First-principles data

At the r2SCAN+rVV10 level, Fe_Al (11-fold site) in δ-Pd2Al3 (1 in 18) shows a density of electronic states g(E) within roughly 0.4 eV on either side of the Fermi level of 0.285 states/eV per atom, a degree of spin polarisation around EF of -12.30 %, a total magnetization of the cell of 3.596 Bohr magnetons and a largest local magnetic moment (spin contribution) of 3.441 Bohr magnetons.
At the DFT (r2SCAN) level, Eu_La in La2NiO4 in Cmce, #64 (12.5% Eu) shows a density of electronic states g(E) within roughly 0.4 eV on either side of the Fermi level of 0.145 states/eV per atom, a degree of spin polarisation around EF of 99.90 %, a total magnetization of the cell of 14 Bohr magnetons and a largest local magnetic moment (spin contribution) of 6.472 Bohr magnetons.
At the r2SCAN-L level, rhombohedral Sb in R-3m (remark: doubtful) shows a density of electronic states g(E) within roughly 0.4 eV on either side of the Fermi level of 0.145 states/eV per atom.
At the DFT (PBEsol) level, v_Ag⁰ (site 3 of 3) in Pt3Ag5 in R-3m, #166 (32-atom cell) shows a density of electronic states g(E) within roughly 0.4 eV on either side of the Fermi level of 0.447 states/eV per atom.
At the DFT (r2SCAN) level, YPo in Fm-3m shows a density of electronic states g(E) within roughly 0.4 eV on either side of the Fermi level of 0.624 states/eV per atom and a largest normal-mode wavenumber at the simulation cell's Brillouin-zone center of 146.8 1/cm.
At the HSEsol level, a vanadium-for-Al substitution in Ti2AlC MAX phase (1 in 8) shows a density of electronic states g(E) within roughly 0.4 eV on either side of the Fermi level of 0.335 states/eV per atom, a degree of spin polarisation around EF of 4.41 %, a total magnetization of the cell of 1.797 Bohr magnetons and a largest local magnetic moment (spin contribution) of 2.265 Bohr magnetons.
According to rev-vdW-DF2, MgAgZn2Se4 in I-42m, #121 has a density of electronic states g(E) within roughly 0.4 eV on either side of the Fermi level of 0.501 states/eV per atom.
According to optB88-vdW, ScAgZn2 in Fm-3m, #225 has a density of electronic states g(E) within roughly 0.4 eV on either side of the Fermi level of 0.401 states/eV per atom.
At the TM level, Zr5InPb3 in P63/mcm, #193 shows a density of electronic states g(E) within roughly 0.4 eV on either side of the Fermi level of 0.694 states/eV per atom.
According to DFT (PBEsol), Pb substituting for Si in Nb5Si3 in P63/mcm (1 in 12) has a density of electronic states g(E) within roughly 0.4 eV on either side of the Fermi level of 0.615 states/eV per atom.
At the N12 level, Co5Ag3 in Cmmm, #65 shows a density of electronic states g(E) within roughly 0.4 eV on either side of the Fermi level of 1.303 states/eV per atom, a degree of spin polarisation around EF of -77.87 % and a largest local magnetic moment (spin contribution) of 1.685 Bohr magnetons.
At the rev-vdW-DF2 level, Sn_Al (15-fold site) in Nb3CrAl2C2 in P3m1, #156 (1 in 8) shows a density of electronic states g(E) within roughly 0.4 eV on either side of the Fermi level of 0.554 states/eV per atom.
At the BEEF-vdW level, Pb substituting for Ag (site 2 of 3) in Ag2Cu in P-3m1 (1 in 24) shows a density of electronic states g(E) within roughly 0.4 eV on either side of the Fermi level of 0.283 states/eV per atom.
At the DFT (PBEsol) level, v_Ag⁰ (site 3 of 3) in Sc6Ag5Bi in Immm, #71 (24-atom cell) (remark: doubtful: it relaxed to a cell whose proportions differ from the given one's by over 8%) shows a density of electronic states g(E) within roughly 0.4 eV on either side of the Fermi level of 1.087 states/eV per atom.
At the DFT (r2SCAN) level, Ta_Ti⁰ (8-fold site) in Ti3TaRu4 in P4/mmm, #123 (32-atom cell) shows a density of electronic states g(E) within roughly 0.4 eV on either side of the Fermi level of 0.668 states/eV per atom.
According to DFT (PBEsol), Zn_Al⁰ in BaPdZnAl in R3m, #160 (32-atom cell) has a density of electronic states g(E) within roughly 0.4 eV on either side of the Fermi level of 0.702 states/eV per atom.
At the DFT-LDA level, BaZnGa in Pnma, #62 shows a density of electronic states g(E) within roughly 0.4 eV on either side of the Fermi level of 0.668 states/eV per atom.
According to rVV10, Ag2RhBr6 in P-31m, #162 has a density of electronic states g(E) within roughly 0.4 eV on either side of the Fermi level of 0.791 states/eV per atom.
According to hybrid DFT (HSE06), NbMn4P2 in P42/mnm has a density of electronic states g(E) within roughly 0.4 eV on either side of the Fermi level of 0.588 states/eV per atom.
At the DFT (r2SCAN) level, Hf3TaRu4 in P4/mmm shows a density of electronic states g(E) within roughly 0.4 eV on either side of the Fermi level of 0.566 states/eV per atom.
At the DFT (r2SCAN) level, a neutral P interstitial in SrRh2P2 in I4/mmm (25-atom cell) shows a density of electronic states g(E) within roughly 0.4 eV on either side of the Fermi level of 0.607 states/eV per atom.
According to SOGGA11, Mn4Fe2GeSi in P-4m2 has a density of electronic states g(E) within roughly 0.4 eV on either side of the Fermi level of 0.729 states/eV per atom, a degree of spin polarisation around EF of 56.09 % and a largest local magnetic moment (spin contribution) of 2.212 Bohr magnetons.
At the DFT (r2SCAN) level, H_i⁰ in Ba2Pt6SnGe in C2/m, #12 (30-atom cell) shows a density of electronic states g(E) within roughly 0.4 eV on either side of the Fermi level of 0.325 states/eV per atom.
At the optB86b-vdW level, Co substituting for Fe (site 2 of 2) in Fe4Pt3Ni7 in P4/mmm (25% Co) shows a density of electronic states g(E) within roughly 0.4 eV on either side of the Fermi level of 1.228 states/eV per atom, a degree of spin polarisation around EF of -45.64 %, a total magnetization of the cell of 14.7 Bohr magnetons and a largest local magnetic moment (spin contribution) of 2.648 Bohr magnetons.